1. non-crystalline In-Zn oxide of metal composition In:Zn = 1:1, O atom (bonded to 3 In and 1 Zn; 2.82 Å from the defect) at an O vacancy holding one H (charge +1; as H on metal; the missing O was bonded to 3 In and 1 Zn; nearest metals Zn at 1.9 Å, In at 2.2 Å, In at 2.6 Å, In at 2.7 Å and Zn at 2.7 Å): r2SCAN meta-GGA (remark: not checked against measurements; a learned potential made the glass; without the cell's charged background, about 0.2 eV higher per unit of positive charge; with the core hole its sign may differ) O 1s XPS binding energy shift (initial-state approximation) referenced to the mean of all O sites in the defect-free film -0.11 eV, initial-state O 1s core-level binding energy shift relative to the same atom in the defect-free structure 0.05 eV
2. β-Si3N4(0001) surface with 6.0 NH2/nm² and 6.0 NH/nm², reaction N-MoCl4* + N2H4 → N-MoCl3(NHNH2)* + HCl (co-reactant's ligand exchange; following N-H* + MoCl5 → N-MoCl4* + HCl; the grafted Mo is bonded to one N of the surface; one surface proton has also moved), 1.50 nm² surface cell: RPBE//r2SCAN+rVV10 (remark: not checked against measurements) reactant adsorption energy (negative if bound) -0.37 eV, energy of the separated products relative to the separated reactants 0.68 eV, ΔE_rxn from the separated reactants to the separated products, at the most favourable site found 0.51 eV, ΔE_rxn from the separated reactants to the adsorbed products, prior to desorption 0.62 eV, energy required to desorb the gaseous product 0.06 eV
3. amorphous In-Ga-Zn-O (In:Ga:Zn = 1:1:4), Zn atom (neighbours O at 1.95, 1.96 and 2.00 Å; H at 1.58 Å; nearest metal Zn at 2.81 Å; 1.58 Å from the defect) at an O vacancy holding one H (charge -1; as H on metal; the missing O was bonded to 4 Zn; nearest metals Zn at 1.5 Å, Zn at 1.7 Å, In at 2.1 Å, Zn at 2.7 Å and Zn at 3.3 Å): HSE06 on r2SCAN geometries (remark: such values missed their lab check; a learned potential made the glass; it may ionize in a larger cell; metals trap two of the electrons, and in HSE06 such forms are almost never as stable as charge +1; the sign means little, as η is near 1) ⁶⁷Zn NQCC (C_Q) -14.9 MHz, quadrupolar asymmetry parameter ηQ 0.97
4. O-vacancy defect in amorphous Ga2O3, averaged over samples: HSE06 + transition-state theory with r2SCAN prefactors (remark: a learned potential made the glass; not checked against measurements) activation energy of the defect diffusion coefficient, charge +2, 100–400 °C 1.69 eV
5. a-SiO2 slab with 4.1 surface OH per nm², reaction [C4H10O3P]* + Mo(CO)6 → [C4H10O3P]Mo(CO)5* + CO at a full inhibitor layer of butylphosphonic acid (bound by BuPO3H2 + OH* → PC4H10O3* + H2O; 3.4 per nm²), less one molecule per cell,, supercell area 1.45 nm², p_gas = 10 Pa: transition-state theory on rev-vdW-DF2//r2SCAN+rVV10 (remark: not checked against measurements; one patch of a glass that a learned potential made; the separated products may be too high; the slab has a lower form; with estimated vibrations) Ea for desorption of the gaseous product (Arrhenius, 250 °C) 0.08 eV, log10[k_des(product) (s⁻¹)] at 250 °C 12.8
6. YZnGe [P63/mmc], cell and coordinates from the r²SCAN meta-GGA: r2SCAN with spin–orbit coupling + Boltzmann transport with a constant mean free path (remark: not checked against measurements) relative resistivity change in a transverse magnetic field (orbital effect, averaged over three axes, B times mean free path of 100 T nm) 3.1 %, relative resistivity change in a transverse magnetic field (orbital effect, averaged over three axes, B times mean free path of 1000 T nm) 77 %, longitudinal orbital MR (three-axis average, field × mean free path = 100 T nm) 0.20 %, longitudinal orbital MR (three-axis average, field × mean free path = 1000 T nm) 2.1 %
7. gaseous Si(SiMe3)Cl2, name: dichloro(trimethylsilyl)silicon: CCSD(T)//ωB97X-D3(BJ) (remark: not checked against measurements) IE_v 7.67 eV, vertical EA 1.43 eV, adiabatic electron affinity 2.22 eV, VDE (anion) 2.82 eV
8. Rh(CH3C(O)CHC(CH2)O)(C2H4)2 adsorbed on Rh(111) precovered with 23.5 B per nm², surface cell area 1.57 nm²: rev-vdW-DF2 (remark: the surface itself rearranges; the layer rearranges into a lower form than its reference; the search may have missed a lower arrangement of the layer) sum of net atomic Bader charges over the adsorbate -1.97 e, ΔΦ_ads -1.00 eV, highest harmonic vibrational frequency of the adsorbate 3151 cm^-1
9. fragmentation pathway [CHFI]⁺ → CFI + [H]⁺ (gas phase): ωB97M-V//ωB97X-D3(BJ) (remark: not checked against measurements) 0 K dissociation energy 8.71 eV
10. Ti-doped tetragonal HfO2 (P42/nmc) with 6.25% of the cation sites substituted, coherent with the (001) plane of the polar phase at -1% biaxial strain, in its own most stable orientation, one SQS supercell (Hf30Ti2O64): r2SCAN meta-GGA (remark: not checked against measurements; the tetragonal cell is distorted, and is tetragonal only on average) smallest of the three pseudocubic lattice parameters 4.961 Å, intermediate-length cell edge in the pseudocubic setting 5.126 Å, largest of the three pseudocubic cell lengths 5.190 Å
11. antipolar orthorhombic (Pbca) HfO2 with Ti on 12.5% of the cation sites, stress-free, one quasi-random Hf28Ti4O64 cell: r2SCAN+rVV10 CN_eff(Ti) 6.5, average length of bonds to Ti 2.042 Å, CN_eff(Hf) 6.9, average length of bonds to Hf 2.129 Å, CN_eff(O) 3.4, average length of bonds to O 2.114 Å
12. a-InGaZnO4 model prepared by cooling at 270 K/ps, Ga atom (bonded to 5 O; 3.42 Å from the defect) at interstitial H (charge -1; as a hydroxyl; nearest metals Ga at 2.3 Å, Ga at 2.6 Å, In at 2.9 Å, Ga at 2.9 Å and Zn at 3.0 Å): HSE06 on r2SCAN geometries (remark: such values missed their lab check; a learned potential made the glass; metals trap two of the electrons, and in HSE06 such forms are almost never as stable as charge +1; includes a lasting rearrangement of the glass) ⁷¹Ga C_Q 15.9 MHz